First-principles data

With DFT-PBEsol, we obtain for a neutral K-site vacancy (site 2 of 2) in K₂NaSbO₄ (No. 82) (calculated in a cell of 32 atoms) a calculated largest eigenvalue gap in the neighborhood of the Fermi level of 2.754 eV and a calculated energy gap between occupied and unoccupied states of 0.000 eV.

With DFT-r2SCAN, we obtain for a neutral Ni-site vacancy in intermetallic CoPtNi₂ (No. 123) (32-atom supercell, elemental reference states) a defect formation energy of 1.39 eV.

Calculations on a neutral Ge-site vacancy in Sc₄GeSe₃ (No. 139) (32-atom supercell, elemental reference states) with N12 (remark: doubtful: it includes the strain energy of another functional's geometry) yield a defect formation energy of 2.50 eV.

Calculations on a neutral C vacancy (site 1 of 2) in Zr8C3N2 (C2/m) (26-atom cell) with DFT-r2SCAN yield a mean outward displacement of first-shell atoms from the defect site of 0.063 angstrom and a maximum displacement of a host atom from its unrelaxed position of 0.071 angstrom.

Calculations on intermetallic Sc₂LiGa₂ (No. 127) with DFT-PBEsol yield a ΔEf of -0.47 eV per atom.

With N12, we obtain for Zn₃Se₂Te (No. 119) (remark: doubtful) an average high-frequency dielectric constant of 7.708 and a static refractive index n(0) averaged over directions of 2.776.

With OFR2, we obtain for Nb3MnS6 (P6322) a mean density of states in a window of roughly ±0.4 eV centred on EF of 0.366 states/eV per atom, a near-EF spin polarization of 49.72 % and a largest on-site spin moment of 4.070 μ_B.

With DFT-r2SCAN, we obtain for Br on the Te site (site 3 of 3) in silver vanadium telluride (Ag₃VTe₄) (No. 31) (1 out of 16) a substitution energy E_sub of -0.96 eV.

Calculations on a neutral Zn-site vacancy (next to 4 Rh and 4 Zn) in intermetallic Sr₂Rh₅Zn₅ (No. 47) (calculated in a cell of 24 atoms) with HSE12 yield a mean density of states in a window of roughly ±0.4 eV centred on EF of 0.302 states/eV per atom.

With revPBE0, we obtain for As substituting for Te (5-fold site) in CsRbTe3 (Cc) (1 in 18) (remark: doubtful) a calculated largest eigenvalue gap in the neighborhood of the Fermi level of 1.632 eV and a calculated energy gap between occupied and unoccupied states of 1.632 eV.

Calculations on Ti₃Mo₃Ge₂Si (No. 189) with DFT (LDA) yield a calculated E_gap of 0.00 eV.

With r²SCAN+SOC, we obtain for VMo3 (Immm) a mean density of states in a window of roughly ±0.2 eV centred on EF of 0.481 states/eV per atom and an average Fermi velocity of 7.037 10⁵ m/s.